Calculated properties

formula	space group	system	functional	strain energy per atom [meV/atom]	σ_uniaxial (tensile > 0) [GPa]
CdSnZn₂Te₄	I-4	+0.75% [001] uniaxial strain	r²SCAN	0.102	0.130
indium(III) nitride (InN)	F-43m	+1.2% [111] uniaxial strain	r²SCAN	1.398	2.547